Simulation summary

* Au1 Pd2 Sc5 [#140], Hf atom occupying a Sc lattice site (HfSc) (12-fold site), 1 out of 20: HSE06 substitution energy 0.59 eV